{"compound": "amorphous In-Zn oxide (In:Zn = 1:1)", "system": "In atom (bonded to 4 O and 1 H; to 5 O without the defect; 1.90 Å from the defect) at interstitial H (charge -1; as H on metal; nearest metals In at 1.7 Å, In at 1.9 Å, In at 2.7 Å, In at 2.8 Å and In at 3.4 Å)", "method": "HSE06 on r²SCAN geometries", "remark": "such values missed their lab check, which had only other elements; a learned potential made the glass; usually not the lowest form at this charge", "quadrupole coupling C_Q of ¹¹⁵In [MHz]": 271}
{"compound": "AlN(0001) fully covered by NH₂ and NH₃ in a 3:1 ratio, one per top Al site", "system": "reaction N-H* + HfCp(OMe)3 → N-Hf(C5H5)(OMe)2* + MeOH (HfCp(OMe)3 = (cyclopentadienyl)trimethoxohafnium), supercell area of 1.00 nm²", "method": "HSE06-D3(BJ)//r²SCAN+rVV10", "remark": "not checked against measurements; the polar slab has an unscreened field", "reaction energy (from the separated reactants to the adsorbed products) [eV]": -0.34, "reaction energy (from the separated reactants to the separated products) [eV]": -0.32, "desorption energy of the gaseous product [eV]": 0.01}